According to DFT (r2SCAN), IrPdGe2 (Pmc21) has an absorption of a small sphere in water (400 to 700 nm) of 11 μm²/μm³ and an absorption of a small sphere in water (700 to 1350 nm) of 4.0 μm²/μm³.